Simulation summary

Compound, Case, Functional, Remark, Defect-induced shift in the Si 2p binding energy of the same atom [eV]
m-HfO2(001) on a-SiO2, Si atom (bonded to 3 O at 1.54 to 1.55 Å; 2.6 Å from the defect's centre; 3.4 Å into the amorphous SiO2 from the interface) at an O vacancy (charge +2; 3.4 Å into the amorphous SiO2 from the interface) in a stack, HSE06 ΔSCF, atoms' shifts narrowly missed their lab check; one small model of the interface; atoms move off their sites; the frozen core made Si's shifts 12% too large in test molecules, 2.62
SiO2/Si(001) under 1.5% biaxial compressive strain, Si atom (bonded to 4 O at 1.61 to 1.62 Å; bonded to the added O; 4.7 Å into the amorphous SiO2 from the interface) at interstitial O (charge -1; spin moment 1 μB; 4.1 Å into the amorphous SiO2 from the interface) in a stack, r2SCAN ΔSCF on HSE06 geometries, atoms' shifts narrowly missed their lab check; one small model of the interface; the mean of any spin-split line; includes a wider rearrangement of the stack; atoms move off their sites; a lower structure may be missing; the frozen core made Si's shifts 12% too large in test molecules; not converged with the cell's size, -0.41